Simulation summary

crystal; system; theory; remark; O K-edge absorption onset at a cross section of 0.25 Mb [eV]; center of mass of the O K-edge XAS spectrum between 528 and 548 eV [eV]; E_peak (O K-edge XAS, peak 1 of 4) [eV]; energy position of oxygen K-edge XANES peak 2 of 4 [eV]; energy of the 3rd of 4 peaks in the O K-edge XAS spectrum [eV]; O K-edge XAS peak position (4th of 4 peaks) [eV]
amorphous form of InGaZnO4; "O atom (neighbours In at 2.11 Å (which has 5 O), In at 2.12 Å (5 O), In at 2.13 Å (5 O); 2.81 Å from the defect) at an O vacancy (charge 0; the missing O was bonded to 1 In, 1 Ga and 1 Zn; nearest metals Ga at 1.7 Å, Zn at 1.8 Å, In at 2.4 Å, Zn at 3.2 Å and In at 3.4 Å), smeared by 1 eV, energy axis anchored to the peak position measured for ZnO"; r2SCAN with a full core hole; "such values missed their lab check; a learned potential made the glass"; 531.25; 538.32; 532.7; 535.8; 539.5; 544.3